DFT results

Calculations on Bi on Zr's site in monoclinic ZrO2 (P21/c) (charge +1) with DFT (r2SCAN) yield a Bader charge of one Zr atom 3.6 Å from the defect center of 2.66 e and a Bader charge of one O atom 4.5 Å from the defect center of -1.34 e.